Compound & Space group & Case & Theory & Remark & Kinetic barrier to dissociative adsorption of H2S gas with the r2SCAN meta-GGA [eV] \\
\hline
monoclinic K2Pd3P2(011) surface & No. 14 & - & r2SCAN meta-GGA & on (011), with the saddle 0.54 eV below the gas & 0.00 \\
tetragonal Pd2Au5Zn(112) surface & No. 99 & - & r2SCAN meta-GGA & on the second side of (112), with the saddle 0.58 eV below the gas & 0.00 \\
Pd3Bi & Pmma & (100) surface & r2SCAN meta-GGA & on the first side of (100), with the saddle 0.46 eV below the gas & 0.00 \\
rhombohedral Ca3Ni6SiB2(0001) surface & No. 166 & - & r2SCAN meta-GGA & on (0001), with the saddle 0.60 eV below the gas & 0.00 \\
tetragonal Ce4Pd3Bi8(001) surface & No. 115 & - & r2SCAN meta-GGA & on the Ce side of (001), with the saddle 0.49 eV below the gas & 0.00 \\
orthorhombic Pd5Ga3(201) surface & No. 55 & - & r2SCAN meta-GGA & on (201), with the saddle 0.37 eV below the gas & 0.00 \\
BaThPd2P2 & P63/mmc & (0001) surface & r2SCAN meta-GGA & on (0001), with the saddle 0.70 eV below the gas & 0.00 \\
orthorhombic Mn3Pt5(221) surface & No. 65 & - & r2SCAN meta-GGA & on (221), with the saddle 0.38 eV below the gas & 0.00 \\
orthorhombic NdPd2Ge(201) surface & No. 62 & - & r2SCAN meta-GGA & on (201) & 0.00 \\
cubic Ti3Pd(211) surface & No. 223 & - & r2SCAN meta-GGA & on (211), with the saddle 0.96 eV below the gas & 0.00 \\
tetragonal Fe5Pt4(109) surface & No. 139 & - & r2SCAN meta-GGA & on (109), with the saddle 0.44 eV below the gas & 0.00 \\
tetragonal MnPd4(121) surface & No. 87 & - & r2SCAN meta-GGA & on (121) & 0.00 \\